Computed values

tetragonal BaMgRh (P4/nmm); DFT (r2SCAN); bandwidth of hyperbolic dispersion 0.00 eV; mean interband ε″ (800–2500 nm) 21
hexagonal Zr2CrAl3 (P6_3/mmc); DFT (r2SCAN); bandwidth of hyperbolic dispersion 0.00 eV; mean interband ε″ (800–2500 nm) 29
monoclinic SrMg9Ga3 (C2/m); DFT (r2SCAN); bandwidth of hyperbolic dispersion 0.00 eV; mean interband ε″ (800–2500 nm) 65
MgAu2Ge (P21/m); DFT (r2SCAN); bandwidth of hyperbolic dispersion 0.00 eV; mean interband ε″ (800–2500 nm) 44
Ca2Ir2ZnGe3 (Cm); DFT (r2SCAN); bandwidth of hyperbolic dispersion 0.00 eV; mean interband ε″ (800–2500 nm) 33
tetragonal Y2Ni3AuGe4 (P-4m2); DFT (r2SCAN); bandwidth of hyperbolic dispersion 0.00 eV; mean interband ε″ (800–2500 nm) 26
rhombohedral Mg4AgAu3 (R-3m); DFT (r2SCAN); bandwidth of hyperbolic dispersion 0.00 eV; mean interband ε″ (800–2500 nm) 30
hexagonal AgS (P6_3/mmc); DFT (r2SCAN); bandwidth of hyperbolic dispersion 0.83 eV; mean interband ε″ (800–2500 nm) 2.3
orthorhombic Rh2Cd5 (Pbam); DFT (r2SCAN); bandwidth of hyperbolic dispersion 0.00 eV; mean interband ε″ (800–2500 nm) 21
orthorhombic Sc6Pt2In (Immm); DFT (r2SCAN); bandwidth of hyperbolic dispersion 0.00 eV; mean interband ε″ (800–2500 nm) 37
tetragonal Sr2MgPd4Ge3 (P-4m2); DFT (r2SCAN); bandwidth of hyperbolic dispersion 0.00 eV; mean interband ε″ (800–2500 nm) 33
orthorhombic BaMg6Zn6 (Immm); DFT (r2SCAN); bandwidth of hyperbolic dispersion 0.00 eV; mean interband ε″ (800–2500 nm) 70
rhombohedral LaYMg2Au4 (R-3m); DFT (r2SCAN); bandwidth of hyperbolic dispersion 0.00 eV; mean interband ε″ (800–2500 nm) 25
tetragonal ZrInBi2 (P4/mmm); r2SCAN+rVV10; bandwidth of hyperbolic dispersion 0.00 eV; mean interband ε″ (800–2500 nm) 41
orthorhombic Sc3NiSi2 (Pnma); DFT (r2SCAN); bandwidth of hyperbolic dispersion 0.00 eV; mean interband ε″ (800–2500 nm) 33
rhombohedral Ba2PtGa (R3m); r2SCAN+rVV10; bandwidth of hyperbolic dispersion 0.00 eV; mean interband ε″ (800–2500 nm) 25
SnAsTe3 (R3m); r2SCAN+rVV10; bandwidth of hyperbolic dispersion 0.00 eV; mean interband ε″ (800–2500 nm) 29
hexagonal BaCa2Ag6 (P6/mmm); DFT (r2SCAN); bandwidth of hyperbolic dispersion 0.00 eV; mean interband ε″ (800–2500 nm) 23
tetragonal CsCu4Se3 (P4/mmm); DFT (r2SCAN); bandwidth of hyperbolic dispersion 0.07 eV; mean interband ε″ (800–2500 nm) 2.4
tetragonal LaMg4Ni2 (P4_2/mnm); DFT (r2SCAN); bandwidth of hyperbolic dispersion 0.00 eV; mean interband ε″ (800–2500 nm) 51
Pd3Zn2Al (Cmmm); DFT (r2SCAN); bandwidth of hyperbolic dispersion 0.00 eV; mean interband ε″ (800–2500 nm) 12
SmAu2Al2 (P4/nmm); DFT (r2SCAN); bandwidth of hyperbolic dispersion 0.00 eV; mean interband ε″ (800–2500 nm) 29
LaIrPdSn2 (P4/nmm); DFT (r2SCAN); bandwidth of hyperbolic dispersion 0.00 eV; mean interband ε″ (800–2500 nm) 23
orthorhombic AgZn6Ga5 (Pmmm); DFT (r2SCAN); bandwidth of hyperbolic dispersion 0.00 eV; mean interband ε″ (800–2500 nm) 67
tetragonal Zr8RhPd3 (P4/mmm); DFT (r2SCAN); bandwidth of hyperbolic dispersion 0.00 eV; mean interband ε″ (800–2500 nm) 37
monoclinic SrCuAl (C2/m); DFT (r2SCAN); bandwidth of hyperbolic dispersion 0.00 eV; mean interband ε″ (800–2500 nm) 33
tetragonal BaRhPdAs2 (I-4m2); DFT (r2SCAN); bandwidth of hyperbolic dispersion 0.00 eV; mean interband ε″ (800–2500 nm) 18
tetragonal Nb2Rh9Zn (P4/mmm); DFT (r2SCAN); bandwidth of hyperbolic dispersion 0.00 eV; mean interband ε″ (800–2500 nm) 56
BaPd2In (P63/mmc); DFT (r2SCAN); bandwidth of hyperbolic dispersion 0.00 eV; mean interband ε″ (800–2500 nm) 18
La3AuIn2 (P4/mmm); DFT (r2SCAN); bandwidth of hyperbolic dispersion 0.00 eV; mean interband ε″ (800–2500 nm) 34
BaPdIn6 (P4/mmm); DFT (r2SCAN); bandwidth of hyperbolic dispersion 0.00 eV; mean interband ε″ (800–2500 nm) 29
orthorhombic Zr6RuRh5 (Cmmm); DFT (r2SCAN); bandwidth of hyperbolic dispersion 0.00 eV; mean interband ε″ (800–2500 nm) 26